According to HSE06, the Fe<sub>Ga</sub>-V<sub>N</sub> complex in wurtzite gallium nitride (charge +2, spin 2, about Cs symmetry, nucleus: Ga with 4 N at 1.93 to 1.96 Å, 3.21 Å from the atom with the most spin, mean of 2 alike) (remark: the isotropic part lacks core polarization) has a principal ⁶⁹Ga hyperfine value (smallest in size) of 12.4 MHz, a principal ⁶⁹Ga hyperfine value (middle in size) of 13.2 MHz and a principal ⁶⁹Ga hyperfine value (largest in size) of 16.7 MHz.